Q: What does r²SCAN give for tetragonal Au₂Co₃Ta₄ in #139?
A: The energy gain of noncollinear order over the lowest collinear state is 0.0 meV per magnetic atom, the energy gain of noncollinear order at fixed geometry is 0.0 meV per magnetic atom, the E(lowest coplanar or collinear) − E(noncoplanar) is 0.0 meV per magnetic atom, the energy gain ΔE of the lowest spin order identified, collinear or noncollinear, vs. the candidate's own order is 0.0 meV per magnetic atom, the net magnetic moment per magnetic atom with unconstrained spin directions is 1.89 μB and the magnetisation μ₀M with spins free to rotate is 0.47 T.